First-principles data

| Formula | Method | Remark | Activation barrier from the adsorbed reactant [eV] |
|---|---|---|---|
| bond scission of adsorbed HCOO that gives CO₂* and H* on ruthenium (0001) | optB88-vdW//rev-vdW-DF2 | the same calculation in rev-vdW-DF2 missed its lab check | 0.85 |
| reaction AlH(Cp)* → AlH* + (Cp)* on Al/Rh-terminated RhAl(110) | RPBE//rev-vdW-DF2 | - | 0.19 |